{"formula": "bare Cu(111) slab", "case": "reaction C4H9S* → C4H8 + SH* at a full inhibitor layer of butanethiol (bound by BuSH → C4H9S* + ½ H2; 6.1 per nm²), 1.48 nm² cell", "xc": "rev-vdW-DF2//r2SCAN+rVV10", "remark": "r2SCAN+rVV10 missed its lab check on layers' densities and losses", "reaction energy (to the separated products) [eV]": 1.31}
{"formula": "Al3Sc", "sg": "Pm-3m", "case": "off-center Co on Sc's site", "xc": "DFT-r2SCAN", "remark": "it's magnetic in only some functionals", "relaxation volume (216-site supercell) [Å³]": -7.6, "distance from the defect atom to the nearest Al atom [Å]": 2.41, "displacement of the Co defect atom from the center of its site [Å]": 0.73, "Bader charge of the Co defect atom [e]": -2.36, "local magnetic moment of the Co defect atom along the cell's [μB]": 0.48}
{"formula": "free-standing (100) slab of polar orthorhombic (Pca21) HfO₂ with 2 cation layers", "case": "polar axis c, bare", "xc": "one-shot HSE06 on r2SCAN+rVV10 orbitals and geometries", "remark": "not checked against measurements; the film left that phase as it relaxed, and what it became depends on the search; the k-mesh can miss a band edge", "ionisation energy (mean of both faces) [eV]": 8.52, "electron affinity (mean of both faces) [eV]": 2.62, "calculated band gap (counting any surface states) [eV]": 5.90}
{"formula": "amorphous InGaZnO₄ with a low mass density of 4.75 g cm⁻³", "case": "Ga atom (bonded to 4 O; 3.27 Å from the defect) at interstitial H (charge -1; as H on metal; nearest metals Zn at 1.7 Å, In at 1.8 Å, Zn at 2.9 Å, In at 3.2 Å and Ga at 3.3 Å)", "xc": "LAK on r2SCAN geometries", "remark": "such values missed their lab check; a learned potential made the glass; usually not the lowest form at this charge; the sign means little, as η is near 1", "quadrupole coupling C_Q of ⁷¹Ga [MHz]": -16.3}
{"formula": "cubic OsAl", "sg": "Pm3̄m, no. 221", "case": "substitutional Os on the Al sublattice paired with a single Al vacancy", "xc": "RPBE", "remark": "the same calculation in r2SCAN missed its lab check on diffusion in compounds; its lowest form is Os vacancy plus 2 × Os on Al's site; a lower path may exist; uses lower magnetic states in which it wasn't relaxed", "migration barrier [eV]": 3.01, "activation energy of diffusion, formation plus migration (stoichiometric crystal at 300 °C) [eV]": 5.04, "saddle-point energy relative to the unreconstructed defect [eV]": 1.27}
{"formula": "gas-phase reaction BH2F → BH + HF", "xc": "ωB97M-V//PBE0-D3(BJ)", "remark": "not checked against measurements", "reaction enthalpy at 298 K [kJ/mol]": 489.9, "Gibbs energy of reaction at 298 K and 1 bar [kJ/mol]": 453, "Gibbs energy of reaction at 500 K and 1 bar [kJ/mol]": 427, "Gibbs energy of reaction at 700 K and 1 bar [kJ/mol]": 401}
{"formula": "β-Si3N4(0001) with 6.0 Cl and 6.0 NH per nm²", "case": "reaction Cl* + SiMe3(NMe2) → NMe2* + SiMe3Cl (SiMe3(NMe2) = (dimethylamino)trimethylsilane), 1.50 nm² cell", "xc": "r2SCAN+rVV10", "remark": "not checked against measurements", "reaction energy (from the separated reactants to the adsorbed products) [eV]": -0.55, "reaction energy (from the separated reactants to the separated products) [eV]": -0.23, "desorption energy of the gaseous product [eV]": 0.31}
{"formula": "electron-impact dissociative attachment of ZnHF gas forming ZnF and H⁻", "xc": "B2GP-PLYP-D3(BJ)//ωB97X-D3(BJ)", "remark": "not checked against measurements", "thermochemical threshold energy at 0 K [eV]": 2.85}
{"formula": "AlH2(CH2CHCH2) adsorbed on Al/Ni-terminated NiAl(110)", "xc": "r2SCAN+rVV10//rev-vdW-DF2", "remark": "the same calculation in rev-vdW-DF2 missed its lab check on binding energies", "harmonic free energy of adsorption at 10 Pa (200 °C) [eV]": -1.09, "harmonic free energy of adsorption at 10 Pa (300 °C) [eV]": -0.82, "harmonic free energy of adsorption at 10 Pa (400 °C) [eV]": -0.55}
{"formula": "α-quartz SiO2", "sg": "P3221", "case": "As on Si's site next to interstitial H, charge 0, atom: Si with 4 O at 1.60 to 1.63 Å, 2.2 Å from the defect", "xc": "r2SCAN ΔSCF", "remark": "such values missed their lab check; the frozen core may make Si's shifts 10 to 20% too large", "core-level Si 2p binding-energy shift (relative to the perfect crystal) [eV]": -0.51, "initial-state part of the Si 2p shift (relative to the perfect crystal) [eV]": -0.52, "final-state (screening) part of the Si 2p shift (relative to the perfect crystal) [eV]": 0.01}
{"formula": "hydroxyl-terminated bixbyite In₂O₃(111) with 3.4 bridging OH groups per square nanometer", "case": "band of the symmetric Mo-O stretch of O bonded to In and Mo (mixed with the skeletal bend at In bonded to six O; one mode per cell) at the reacting site after the step O-H* + MoO2Cl2 → O-MoO2Cl* + HCl, 1.8 nm² cell", "xc": "rev-vdW-DF2", "remark": "the product may have lower forms", "mean length of the stretching bonds [Å]": 1.739}
{"formula": "bare Mo(110) slab", "case": "MoO2Cl2 adsorbed on a full inhibitor layer of 1-hexyne (bound by BuCCH → C6H9* + ½ H2; 5.9 per nm²), less one molecule per cell,, 1.54 nm² cell", "xc": "transition-state theory on rev-vdW-DF2//r2SCAN+rVV10", "remark": "not checked against measurements; it binds more strongly between the inhibitors; with estimated vibrations", "log10 of the rate constant of molecular desorption in s⁻¹ (250 °C)": 12.9}
{"formula": "the gas-phase dissociative electron attachment e⁻ + GaMe2(StBu) → GaMe(StBu) + CH3⁻", "xc": "r2SCAN-D4//ωB97X-D3(BJ)", "remark": "not checked against measurements", "thermochemical threshold energy at 0 K [eV]": 3.00}
{"formula": "dissociation of adsorbed Si₃H₈ into adsorbed SiH₃SiH₂SiH₂ and H on Ni/Si-terminated NiSi(111) at a preadsorbed Si coverage of 2.6 nm⁻²", "case": "1.16 nm² cell", "xc": "r2SCAN+rVV10//rev-vdW-DF2", "remark": "the same calculation in rev-vdW-DF2 missed its lab check on clean surfaces' barriers", "activation barrier from the adsorbed reactant [eV]": 0.41, "reverse activation barrier from the separately adsorbed products [eV]": 1.38, "energy of the transition state relative to the gas-phase reactant [eV]": -0.08}
{"formula": "gas-phase dipolar dissociation e⁻ + OsI → Os⁺ + I⁻ + e⁻", "xc": "r2SCAN-D4//ωB97X-D3(BJ)", "remark": "not checked against measurements; includes a large, rough spin-orbit shift; an electronic state is unsure", "thermochemical threshold energy at 0 K [eV]": 8.01}
{"formula": "an isolated pair of neutral B and I atoms", "case": "lowest electronic state found, classical scattering by the repulsive part of the potential, I striking B at rest, by laboratory energy", "xc": "scalar-relativistic r2SCAN", "remark": "not checked against measurements", "nuclear stopping cross section (at 1274 eV) [eV Å²]": 545, "nuclear stopping cross section (at 3822 eV) [eV Å²]": 881, "nuclear stopping cross section (at 12740 eV) [eV Å²]": 1330, "nuclear stopping cross section (at 38219 eV) [eV Å²]": 1670}
{"formula": "GaN (wurtzite), Ca content 8.33% and Zr content 8.33% of cation sites", "case": "(0001) film at 0% biaxial strain, one quasi-random Ga40Ca4Zr4N48 cell", "xc": "r2SCAN+rVV10", "mean Bader charge of Ga [e]": 1.65, "mean Bader charge of Ca [e]": 1.46, "mean Bader charge of Zr [e]": 2.31, "mean Bader charge of N [e]": -1.68}
{"formula": "Cl_Co at the coincidence interface of B20 CoSi(001) with O-terminated α-quartz SiO₂(0001)", "case": "one solute atom per 1.54 nm², matched at 8:7 surface cells, rotated by 0°, SiO2 strained by 2.9% and 1.8%", "xc": "RPBE", "remark": "not checked against measurements; an idealized interface, with no sites tried inside the SiO2; the partner has distorted; the host has moments that may be an artifact; the interface was relaxed in a higher electronic state; the solute relaxes over 1 Å off that site", "segregation energy from a substitutional site in bulk CoSi (negative if bound) (most stable site) [eV]": -6.51}
{"formula": "amorphous indium zinc oxide with an atomic In:Zn ratio of 2:1", "case": "O atom (bonded to 2 In and 2 Zn; 3.17 Å from the defect) at an O vacancy (charge +2; the missing O was bonded to 1 In and 3 Zn; nearest metals Zn at 2.0 Å, Zn at 2.0 Å, Zn at 2.3 Å, In at 2.7 Å and In at 3.3 Å)", "xc": "DFT-r2SCAN", "remark": "such values missed their lab check; a learned potential made the glass", "quadrupole coupling C_Q of ¹⁷O [MHz]": 3.12, "field-gradient asymmetry η": 0.17}
{"formula": "amorphous Al₂O₃ with 7.2 OH/nm²", "case": "reaction O-H* + butanal → O-(butanal·H)*, 1.11 nm² cell", "xc": "optB88-vdW//r2SCAN+rVV10", "remark": "r2SCAN+rVV10 missed its lab check on barriers; one patch of a glass that a learned potential made; other bonds change too; the slab has a lower form", "transition-state energy (relative to the separated reactants) [eV]": -0.15}
{"formula": "bare Ru(0001) slab", "case": "RuO4 adsorbed on a full inhibitor layer of butylamine (bound by BuNH2 → C4H10N* + ½ H2; 2.5 per nm²), less one molecule per cell,, 1.57 nm² cell", "xc": "transition-state theory on r2SCAN+rVV10", "remark": "not checked against measurements; a better pose may have been missed; the adsorbed precursor has a lower state, perhaps behind a barrier; with estimated vibrations", "Arrhenius activation energy of molecular desorption (250 °C) [eV]": 5.03, "log10 of the prefactor of molecular desorption in s⁻¹ (250 °C)": 17.7, "log10 of the rate constant of molecular desorption in s⁻¹ (150 °C)": -42.2, "log10 of the rate constant of molecular desorption in s⁻¹ (250 °C)": -30.7, "log10 of the rate constant of molecular desorption in s⁻¹ (350 °C)": -23.0}
{"formula": "the gas-phase dissociative ionization e⁻ + SbEtCl2 → SbCl2⁺ + C2H5 + 2 e⁻", "xc": "ωB97M-V//ωB97X-D3(BJ)", "remark": "not checked against measurements", "thermochemical threshold energy at 0 K [eV]": 10.73}
{"formula": "gaseous NiPr⁻", "case": "anion of: isopropylnitrene", "xc": "ωB97M-V//ωB97X-D3(BJ)", "ground-state spin multiplicity": 2}
{"formula": "amorphous mixed oxide of indium, gallium and zinc in the atomic proportions 3:2:1", "case": "In atom (bonded to 6 O; 3.79 Å from the defect) at an O vacancy (charge 0; the missing O was bonded to 3 In and 1 Ga; nearest metals Ga at 1.4 Å, In at 1.8 Å, In at 2.3 Å, In at 2.9 Å and Ga at 3.7 Å)", "xc": "HSE06 on r2SCAN geometries", "remark": "such values missed their lab check, which had only other elements; a learned potential made the glass; the structure isn't a minimum in HSE06", "quadrupole coupling C_Q of ¹¹⁵In [MHz]": 103}